DFT results

rhombohedral RbBe2ScCl8 (space group R-3) / r2SCAN+rVV10 / mean electron mass 8.30 m_e